Task: estimate the r²SCAN+rVV10 result for MnBrCl (Pmm2, #25).
Answer: calculated density 3.40 g/cc, energy relative to competing phases 79 meV per atom and cohesive energy (E_coh) 3.45 eV/atom

Task: estimate the VASP (PBEsol) result for Ta-doped WSe₂ (10^20 cm⁻³) grown at 900 °C with an anion share of 0.45.
Answer: common logarithm of the number of holes per cubic centimeter 20.00, log₁₀(solubility/cm⁻³) 21.10 and thermodynamic supersaturation -0.616 eV

Task: estimate the VASP (PBE, half hole) result for the Si(O)(O)–O–Si dimer terminated by HO (left) and OH (right) under +1% strain.
Answer: ΔBE(O 1s) 1.62 eV, ΔBE(Si 2p, left atom) 3.90 eV and Si 2p core-level shift of the right atom 1.81 eV

Q: What does DFT (PBEsol) give for AlAs (1.1 µm, 1e15 cm⁻³ doping)?
A: The energy relative to the phase-separated binaries is 0.0 meV per atom.